Q: What does r²SCAN+rVV10 with HSE06 band edges give for P3121 GaPO4(0001) on P-3m1 CaMg2Sb2(0001)?
A: The valence offset (film less substrate) is -4.65 eV and the conduction offset (film less substrate) is 0.89 eV.

Q: What does r²SCAN+rVV10 give for a bcc Mo(100)/monoclinic NbTe₂(20-1) junction?
A: The work of separation is 2.29 J/m², the shortest distance across is 2.69 Å and the contact potential is -1.05 eV.

Task: estimate the r²SCAN+rVV10 result for RuAl(110)/WO₃(001) (remark: this method failed its lab check).
Answer: work of separation 0.98 J/m², work of adhesion (at most twice the metal's surface energy) 0.98 J/m² and contact angle 130 degrees

Task: estimate the r2SCAN result for the a-Zn₀.₈Ta₀.₂O₁.₃/InSb heterojunction (remark: a learned potential made the glass; this method failed its lab check).
Answer: insulator density 6.205 g/cm³ and insulator's optical permittivity 3.961

Task: estimate the r2SCAN result for crystalline W3Lu on amorphous HfO2 with 7 O/nm² between them (remark: a learned potential made the glass).
Answer: work function of the parted electrode 3.862 eV and unrelaxed work of separation 3.819 J/m²

Q: What does r²SCAN+rVV10 give for R-3m RbHoSe2(0001) on P42/nmc ZrO2(101)?
A: The work of separation is 0.20 J/m², the shortest distance across is 3.09 Å and the interface dipole is -1.09 eV.

Q: What does r²SCAN with HSE06 band edges give for a MoIr contact to c-BN(110) (remark: this method failed its lab check)?
A: The electron barrier is 3.14 eV and the hole barrier is 2.64 eV.

Q: What does r²SCAN+rVV10 with HSE06 band edges give for an orthorhombic LaFeO₃(110)/orthorhombic AlInN₂(010) [wurtzite (10-10)] stack?
A: The valence offset (film less substrate) is -0.59 eV and the conduction offset (film less substrate) is 0.56 eV.

Task: estimate the r²SCAN+rVV10 with HSE06 band edges result for a hexagonal InGaO₃(11-20)/orthorhombic PdSe₂(001) stack.
Answer: valence offset (film less substrate) -1.68 eV

Q: What does r2SCAN give for As in place of Si at the interface of SiO2 on Si(110), abrupt model (1.59×10¹⁴ per cm²) (remark: a nearly equal site gives another shift; includes band bending; an idealized interface; this method failed its lab check)?
A: The potential step from the dopant (rise of SiO2's bands against Si's) is -0.51 eV.

Q: What does r²SCAN+rVV10 give for P4/nmm HfSiS(001) on Pbca ZnAs(100)?
A: The shortest distance across is 2.86 Å and the interface dipole is 0.12 eV.

Task: estimate the r²SCAN+rVV10 result for a two-layer Pt₂SbTe₂ slab (remark: this method failed a lab check: work of separation).
Answer: work of separation 0.563 J/m²

Task: estimate the HSE06 + spin-orbit coupling result for an InP/Ga₀.₆₈₇₅In₀.₃₁₂₅As heterostructure, coherently strained to (001)-oriented In₀.₄₃₇₅Ga₀.₅₆₂₅As.
Answer: electron barrier from the first layer into the second -0.252 eV, hole barrier from the first layer into the second -0.460 eV, computed first layer's gap 1.396 eV and computed second layer's gap 0.685 eV

Task: estimate the r2SCAN result for ZrSi₃ on top of a-Al₂O₃ (remark: a learned potential made the glass; this method failed a lab check: effective work function on HfO₂).
Answer: effective work function 4.021 eV

Task: estimate the r²SCAN with HSE06 band edges result for an YGa contact to GaN(0001) (remark: this method failed its lab check).
Answer: electron barrier 1.00 eV and hole barrier 2.15 eV

Task: estimate the r2SCAN result for crystalline Cr₃Hf on top of a-ZrO₂, with 4.5 O/nm² at the interface (remark: a learned potential made the glass).
Answer: work function of the parted electrode 4.009 eV and unrelaxed work of separation 3.779 J/m²